Calculated properties

With DFT-r2SCAN, we obtain for rhombohedral SrCa3Hf4O12 (#161) a total magnetic moment per atom of 0.0 μB per atom. Calculations on Hf2Ru4SnSi (P4/mmm) with DFT-r2SCAN yield a mass density of 12.18 g/cm^3, an energy relative to the most stable decomposition products of 24 meV/atom and a cohesive energy per atom of 6.47 eV/atom. With DFT-r2SCAN, we obtain for a (3-2-12)-oriented surface of rhombohedral Zr3Pt4 (#148) a specific surface energy of 1.7 J/m². With DFT-r2SCAN, we obtain for rhombohedral MgGeO3 (#161) a formation energy from the elements of -2.3 eV/atom. Experiment gives MgGeO3 (phase not stated) a formation enthalpy of -1208.3 kJ/mol (298 K).